With r2SCAN+rVV10 with HSE06 band edges, we obtain for a V_Mg center in CdMgSe2 (R3m, #160) an unpaired-spin count for q = +2 of 0.00, an unpaired-spin count for q = -1 of 1 and an unpaired-spin count for q = -2 of 0.00.
With r2SCAN+rVV10 with HSE06 band edges, we obtain for a S_Hg center in Cd3HgS4 (P-43m, #215) an unpaired-spin count for q = +2 of 0.00, an unpaired-spin count for q = +1 of 1, an unpaired-spin count for q = 0 of 0.00, an unpaired-spin count for q = -1 of 1 and an unpaired-spin count for q = -2 of 0.00.